Simulation summary

IrCu2Al3 (space group Cmmm) by r2SCAN => DOS near E_F (about ±0.2 eV) 0.221 states/eV per atom, polarization-averaged intraband plasma energy 5.401 eV, orientation-averaged ρλ product 14.86 10⁻¹⁶ Ω m²
CoNiSiZn (space group F-43m, no. 216) by HSE06 => DOS near E_F (about ±0.2 eV) 0.193 states/eV per atom, spin polarization ratio near the Fermi energy 12.30 %, maximum site-projected spin moment 1.573 Bohr magnetons
BaCuZn3 (space group I4mm, no. 107), same cell size and shape as BaPtZn3 by r²SCAN+SOC => DOS near E_F (about ±0.2 eV) 0.585 states/eV per atom
AuPbAs (space group P3m1), on the lattice of AuSnAs by HSE06 => DOS near E_F (about ±0.2 eV) 0.388 states/eV per atom, average electron speed at the Fermi level 11.13 10⁵ m/s